| compound | system | method | remark | ruthenium 3d5/2 electron binding energy below the Fermi level after calibration against a single experimental peak [eV] | ΔEB(Ru 3d5/2) relative to the substrate line [eV] |
|---|---|---|---|---|---|
| O(2×2)/Ru(0001) surface with hcp-site O at 1/4 ML coverage | surface Ru atom (bonded to O and 9 Ru, and to O of the adsorbate; 1.1 Å below the adsorbate-free surface's top heavy atom; one of 4 alike) beside reacted O3 (split into O (on Ru) and O2 (on Ru)), surface coverage 0.99 nm⁻² | RPBE ΔSCF on r²SCAN+rVV10 geometries | other products may be lower | 280.27 | 0.28 |